Calculated properties

Ti2Ag (space group I4/mmm) by DFT-PBE -> a 2.936 Å, c lattice constant 12.06 Å, crystallographic density Dx 6.506 g cm⁻³, average nearest-neighbor distance ⟨dNN⟩ 2.841 Å, shortest nearest-neighbor distance 2.793 Å; vs experimental value: a = 2.96, c = 11.85 Å (MoSi2 type (C11b), converted to the accepted unit cell)